crystal & symmetry & functional & result \\
\hline
C$_{14}$H$_{10}$N$_4$O$_6$Zn & No. 2 & r2SCAN+rVV10 shifted to the HSE06 gap & n$_∞$ 1.75; ε$_∞$ 3.05; index of refraction at 589 nm 1.79; long-wavelength birefringence 0.524; optical anisotropy Δn (589 nm) 0.581; Abbe number V$_d$ 25 \\
Y$_3$MgAgAu$_2$Ga$_2$ & No. 38 & DFT (r2SCAN) & DOS at E$_F$ 0.50 per eV per atom \\
RbCdIrCl$_6$ & No. 149 & hybrid DFT (HSE06) & computed minimum direct band gap 3.88 eV; bandgap calculated with spin–orbit coupling (SOC) 3.67 eV; computed minimum direct band gap with spin-orbit coupling 3.67 eV \\
AcFeCoB$_2$ & No. 119 & DFT (r2SCAN) & n(Co 3d) per atom summed over filled states 7.8; cobalt 3d band centre (filled states only, Fermi level at zero) -2.11 eV; n(B 2p) per atom summed over filled states 2.5; boron 2p band centre (filled states only, Fermi level at zero) -3.10 eV \\
SrMn$_3$O(PO$_4$)$_3$ & No. 11 & r2SCAN+U & electron effective mass along b 0.57 m₀; effective mass of electrons along the crystallographic a axis 26 m₀ \\
HfZn$_5$ & No. 65 & DFT (r2SCAN) & λ at the reflectance dip 450 nm; dip reflectivity R$_{dip}$ 48 % \\
vacancy-ordered double perovskite cesium tellurium iodide & - & r2SCAN+rVV10 & E$_{form}$ -0.95 eV atom⁻¹ \\
ZrPdAl2 & Cmcm & DFT (r2SCAN) & mean ε2 over 800–2500 nm (interband only, no Drude term) 24 \\
CoSn-type RhPb & - & DFT (r2SCAN) & unscreened free-electron (Drude) plasma energy 5.15 eV; smallest principal Drude plasma energy ħω_p 2.70 eV; lowest plasmon excitation energy 9.21 eV; Q$_{LSP}$ (−ε′/ε″) at 633 nm 0.20; solar absorptance of an opaque sample 39 %; luminous transmittance of a 10 nm thick film 24 % \\
Sc4SeS4 & C2/m & DFT (r2SCAN) & bulk modulus K 73 GPa \\
KBiMgBr$_6$ & No. 149 & r2SCAN+rVV10 & effective mass of electrons 1.20 m₀ \\
InSb$_4$Te$_7$ & No. 164 & r2SCAN+rVV10 & n(Te 5s) per atom summed over filled states 1.8; tellurium 5s band centre (filled states only, Fermi level at zero) -11.41 eV; n(Te 5p) per atom summed over filled states 4.2; tellurium 5p band centre (filled states only, Fermi level at zero) -2.94 eV \\